Compound	Symmetry	Case	Method	Remark	Result
Sn₃Si₂C₃	Fmm2	constrained to the Ge₃Si₂C₃ lattice	r2SCAN meta-GGA	without LO-TO splitting	highest Γ-point phonon frequency 933 cm^-1
Cd₃HgSeTe₃	P3m1	-	HSE06 hybrid DFT	-	effective mass of electrons 0.07 m₀
ScSn2NbO6	Amm2	-	PET-OMAD-S (machine-learned potential)	without LO-TO splitting	highest Γ-point phonon frequency 718 cm^-1
CaLaTeSe	R3m	-	DFT (PBEsol)	-	formation enthalpy -1.79 eV per atom
Al₄Ga₃P₆As	R3m	-	DFT (PBEsol)	-	orientationally averaged effective hole mass (harmonic average) 0.270 m₀; G_Hill 47.33 GPa; aggregate Young's modulus Y (VRH) 119.5 GPa; C11 156.0 GPa; C12 52.60 GPa
In₂Pd₃	P3̄m1	-	HSE12	-	calculated electronic band gap 0.00 eV
In₂B₃P₅	Imm2	-	DFT (PBEsol)	-	average volume per atom 15.7 Å3/atom
WMoNaCs₃O₈	P3m1	-	r2SCAN+D3(BJ)-ATM	-	average high-frequency dielectric constant 2.723; n_avg (long-wavelength limit, mean over directions) 1.650; optical birefringence (extraordinary minus ordinary) 0.032
Pd₂HfSi₂	I4/mmm	-	r2SCAN meta-GGA	doubtful: it includes the strain energy of another functional's geometry	formation enthalpy -0.71 eV per atom
Bi₂MgO₆	P3̄1m	-	r2SCAN+D3(BJ)-ATM	doubtful	average high-frequency dielectric constant 4.990; n_avg (long-wavelength limit, mean over directions) 2.234
PbSrNa₂I₆	R3	-	PBEsol+D3	-	formation enthalpy -1.61 eV per atom
Ag₂BaSi₂	I4/mmm	-	HSE06 hybrid DFT	-	formation enthalpy -0.24 eV per atom
ZnSi₃	P6̄m2	-	DFT-LDA	-	formation enthalpy 0.36 eV per atom
CNH₆F	R3m	(0001) plane strained biaxially by +1%	DD-r2SCANH	-	calculated Eg (direct) 11.78 eV
PbSrBr₄	P4/mmm	-	r2SCAN+rVV10	-	calculated electronic band gap 3.00 eV
B₃N₂P	I4̄m2	under an applied pressure of 3 GPa	r2SCAN meta-GGA	-	unit cell dimension a 2.775 Å; cell parameter along the c axis 11.83 Å; calculated density 3.335 g/cm3; average distance from each atom to its closest neighbor 1.670 Å; shortest P–neighbor distance in the first coordination shell 1.857 Å; distance from P to its farthest first-shell neighbor 1.857 Å